crystal	space group	system	theory	remark	result
Ne + Ir system (two neutral atoms in free space)	-	projectile: Ir, target: Ne at rest, energy: lab frame, scattering: classical, potential: repulsive part, state: lowest found	scalar-relativistic r2SCAN	not checked against measurements	S_n(E = 1053 eV) 611 eV Å²; S_n(E = 3158 eV) 1110 eV Å²; S_n(E = 10525 eV) 1930 eV Å²; S_n(E = 31576 eV) 2890 eV Å²
ruthenium (10-11) surface with adsorbed Al(CH3)	-	0.93 nm² surface supercell	r2SCAN+rVV10//rev-vdW-DF2	not checked against measurements; at best metastable in rev-vdW-DF2; a forced packing, past saturation	average formation energy per adsorbate at a coverage of 11.9 nm⁻², relative to bulk Al and gas-phase CH4 and H2 -0.77 eV; average formation energy per adsorbate at a coverage of 13.0 nm⁻², relative to bulk Al and gas-phase CH4 and H2 -0.49 eV
In-doped wurtzite AlN with In on 8.33% of cation sites	-	(0001) film, 0% biaxial strain, one Al44In4N48 SQS	r2SCAN+rVV10	-	volume per cation site 21.48 Å3; lattice constant ratio (c/a) 1.605; average internal parameter u 0.3812; in-plane film stress, averaged over the two in-plane directions (tensile > 0) -0.1 GPa
hexagonal Si	P6_3/mmc	prismatic SF lying in the (11-20) plane, R = 1/2[1-101], 31 Å between successive fault planes	r²SCAN	not checked against measurements	computed reference band gap, defect-free bulk 0.612 eV
aqueous cleavage of the Zn-O bond of Zn(OH)(H2O)2-OZn(OH)(H2O)2 (a cluster model of an oxide of In, Ga, Zn or Sn, such as IGZO or ITO) by HF with H3O⁺	-	route starting with metal binding of the new group, in 1 M pre-associated etchant with 3 extra explicit solvent waters	r2SCAN-D4/SMD//B3LYP-D4	this method missed its lab check; the change with temperature is unreliable; the metal has fewer neighbors than in many solids, so may react far more easily than its film; the metal may hold too few waters; ωB97M-V's barriers on metals are below measured ones; forms with a further bridge, which can be much lower, were left out	log10 of the Eyring rate constant per bond (s⁻¹) at 80 °C and 1 M preassociated etchant 9.0
V_O near the a-HfO2/1L-MoS2 interface	-	1.1 Å into the amorphous HfO2 from interface 1, total charge +2, reaction: H in the O vacancy + H on a nearby anion → the vacancy + H2	HISS + transition-state theory with a kT/h prefactor	one path at one site in one model; may include a change elsewhere in the stack; the reactants have a lower arrangement; not checked against measurements	log₁₀ of the forward reaction rate (s⁻¹) including zero-point energy at 125 °C -1.6; log₁₀ of the forward reaction rate (s⁻¹) including zero-point energy at 400 °C 4.6
electron-impact ion-pair formation from gas-phase CoCl(CO)2 giving Co(CO)2⁺ and Cl⁻	-	-	B2GP-PLYP-D3(BJ)//ωB97X-D3(BJ)	not checked against measurements	thermodynamic energy threshold E_thr at 0 K 7.20 eV
beta-Si3N4	-	complex of a C-on-Si substitution and a P-on-Si substitution, q = +1, point group Cs	RPBE at r2SCAN's lattice	-	⟨d(C–N)⟩ over 3 N neighbors of the defect C 1.401 Å; defect bond length d_P-N (shortest) 1.558 Å